DFT results

[r2SCAN + T-matrix] 4H-SiC, germanium-on-carbon substitution, 4H polytype, hexagonal carbon site, q = +2, 2 unpaired spins (remark: not checked against measurements; the defect's scattering is probably a little low; a weak resonance can come from the cell's size; leaves out scattering by the defect's spin or reorientation; rough, as its electronic state depends on the k-points; the force constants are rough; sensitive to a small gap between the defect's levels): resonant phonon-scattering frequency = 4.6 THz
[ωB97M-V//ωB97X-D3(BJ)] gaseous Y(EtCp)3, name: tris(ethylcyclopentadienyl)yttrium (remark: more diffuse functions might bind the anion more): Y 4d share of the extra electron's orbital in the relaxed anion = 52 %, C 2p share of the extra electron's orbital in the relaxed anion = 18 %, Y 5s share of the extra electron's orbital in the relaxed anion = 17 %, share of the extra electron's orbital in the relaxed anion that lies outside the free atoms' occupied shells = 12 %, root-mean-square radius of the extra electron's orbital in the relaxed anion = 2.3 Å
[ωB97X-D3(BJ)] gaseous TaOCl2, name: dichlorooxotantalum: harmonic wavenumber (mode 1 of 6 in ascending order) = 45 cm-1, harmonic wavenumber (mode 2 of 6 in ascending order) = 100 cm-1, harmonic wavenumber (mode 3 of 6 in ascending order) = 214 cm-1, harmonic wavenumber (mode 4 of 6 in ascending order) = 393 cm-1, harmonic wavenumber (mode 5 of 6 in ascending order) = 426 cm-1, harmonic wavenumber (mode 6 of 6 in ascending order) = 1042 cm-1
[rev-vdW-DF2] 180°-twisted PtS2 bilayer with AbC CbA stacking, layers pressed together at 4 GPa, registry given from bottom to top, anions as capital letters (remark: not checked against measurements; sensitive to the choice of valence shells): energy (enthalpy) relative to AbC AcB stacking = 326.73 meV per unit cell, interlayer spacing between the facing atomic planes = 3.231 Å
[DFT (r2SCAN)] a-InGaZnO4 at a low density of 4.75 g/cm³, O atom (of a hydroxyl; neighbours Zn at 1.96 Å (which has 4 O), Zn at 2.02 Å (4 O), In at 2.52 Å (5 O); H at 0.963 Å; 0.96 Å from the defect) at interstitial H (charge +1; as a hydroxyl; nearest metals Zn at 2.6 Å, Zn at 2.6 Å and In at 3.1 Å) (remark: such values missed their lab check; a learned potential made the glass): quadrupole coupling C_Q of ¹⁷O = -6.59 MHz, field-gradient asymmetry η = 0.56
[transition-state theory on optB88-vdW//r2SCAN+rVV10] bare molybdenum(110), MoO2Cl2 adsorbed on a full inhibitor layer of ethanethiol (bound by EtSH → C2H5S* + ½ H2; 5.9 per nm²), less one molecule per cell,, lateral cell area: 1.54 nm² (remark: not checked against measurements; it binds more strongly between the inhibitors; the adsorbed precursor is ionized, so this holds only at about one per cell; with estimated vibrations): Arrhenius activation energy of molecular desorption (400 °C) = 0.88 eV, log10 of the rate constant of molecular desorption in s⁻¹ (250 °C) = 7.9, log10 of the rate constant of molecular desorption in s⁻¹ (400 °C) = 9.8, log10 of the rate constant of molecular desorption in s⁻¹ (550 °C) = 11.0
[harmonic transition-state theory on RPBE//rev-vdW-DF2] Al(CH2CHCH2)(C2H5)(a) → Al(C2H5)(a) + CH2CHCH2(a), NiAl(110), Al/Ni termination (remark: no saddle was found on the path): log10 of the forward rate constant in s⁻¹ (200 °C) = 7.9, log10 of the forward rate constant in s⁻¹ (300 °C) = 8.8, log10 of the forward rate constant in s⁻¹ (400 °C) = 9.4, log10 of the backward rate constant in s⁻¹ (300 °C, per site at unit coverages) = 9.4
[r2SCAN ΔSCF] amorphous ternary oxide containing gallium and zinc in a mole ratio of 2 to 1, metal atom (of those within 4 Å) whose 1s level changes most at an O vacancy (charge +2) (remark: not checked against measurements; a learned potential made the glass; without the cell's charged background, about 0.2 eV higher per unit of positive charge; some sites include a lasting rearrangement of the glass): core-level Zn 2p binding-energy shift (relative to its element's mean in the defect-free film, mean over 4 sites where that is Zn) = 0.22 eV, core-level Zn 2p binding-energy shift (relative to its element's mean in the defect-free film, lowest of 4 sites where that is Zn) = -0.42 eV, core-level Zn 2p binding-energy shift (relative to its element's mean in the defect-free film, highest of 4 sites where that is Zn) = 0.59 eV
[r2SCAN on r2SCAN+rVV10 geometries] unsupported 6-cation-layer ZrO2 (110) slab cleaved from the tetragonal P42/nmc phase, hkl in the 3.6 × 3.6 × 5.2 Å cell setting, NH-for-O substitution at 1 per 26 Å² on each face (remark: not checked against measurements; it may have no barrier to the lower form; only metastable): surface energy (mean of both faces, relative to the crystal and free NH3 and H2O at 0 K) = 2.48 J/m2, energy relative to the bulk monoclinic (P21/c) phase and free NH3 and H2O at 0 K = 763.0 meV per cation, energy change from the bare film (per O replaced by NH, taking up NH3 and giving off H2O, negative if favorable) = 1.005 eV
[hybrid DFT (HSE06)] N2 molecule at an interstitial site in amorphous InGaZnO with an In:Ga:Zn ratio of 1:4:1, next to a void, where at charge 0 it settles as molecular N2, both N atoms lacking metal bonds, Fermi level at the bottom of the conduction band, N2 gas as the reference state (remark: a learned potential made the glass; not checked against measurements; without dispersion; one site in one model): formation energy (charge 0) = 0.72 eV
[HSE06 on r2SCAN geometries] amorphous mixed oxide of indium, gallium and zinc in the atomic proportions 1:1:2, O atom (neighbours Ga at 1.93 Å (which has 3 O), Zn at 2.03 Å (4 O), In at 2.19 Å (5 O), In at 2.33 Å (7 O); 2.81 Å from the defect) at an O vacancy (charge +1; the missing O was bonded to 1 In, 1 Ga and 1 Zn; nearest metals Ga at 1.6 Å, In at 2.0 Å, Zn at 2.4 Å, Zn at 3.2 Å and Zn at 3.3 Å) (remark: not checked against measurements; a learned potential made the glass; this form is never the stable one in HSE06): isotropic ¹⁷O hyperfine coupling = -49.9 MHz, principal ¹⁷O hyperfine value (smallest in size) = -39.6 MHz, principal ¹⁷O hyperfine value (middle in size) = -40.0 MHz, principal ¹⁷O hyperfine value (largest in size) = -70.0 MHz
[r2SCAN+rVV10] O2 on the unpassivated (10-10) face of wurtzite ZnO, molecular adsorbate, areal density 0.75 nm⁻²: shortest bond from adsorbate O to surface Zn = 2.40 Å, largest change in O-O bond length on adsorption = 0.003 Å
[ωB97M-V//ωB97X-D3(BJ)] gaseous SiCl2(NH3), name: amminedichlorosilicon: Si 3s share of the orbital emptied by vertical ionization = 34 %, Si 3p share of the orbital emptied by vertical ionization = 29 %, Cl 3p share of the orbital emptied by vertical ionization = 29 %, root-mean-square radius of the orbital emptied by vertical ionization = 1.9 Å
[DFT (r2SCAN)] Ti on Ta's site in amorphous TaC, mean over sites (remark: not checked against measurements; a learned potential made the glass): substitution energy (against bulk Ti and bulk Ta) = -0.55 eV
[DFT (r2SCAN)] amorphous mixed oxide of indium, gallium and zinc in the atomic proportions 3:2:1, O atom (bonded to 4 In; 3.47 Å from the defect) at interstitial H (charge -1; as H on metal; nearest metals In at 1.9 Å, In at 1.9 Å, Zn at 2.7 Å, In at 3.2 Å and In at 3.3 Å) (remark: such values missed their lab check; a learned potential made the glass; usually not the lowest form at this charge): quadrupole coupling C_Q of ¹⁷O = -2.08 MHz, field-gradient asymmetry η = 0.48
[ωB97M-V//r2SCAN+rVV10] HfCl4 on fluorinated m-HfO2(-111), surface F density 18.3 × 10¹⁴ cm⁻², molecular adsorbate, areal density 0.76 nm⁻² (remark: not checked against measurements; partly dissociated, with a bond stretched by over 18%; the surface is metastable, as it has a lower form; a bond of the surface opens): adsorption energy (negative if bound) = -1.14 eV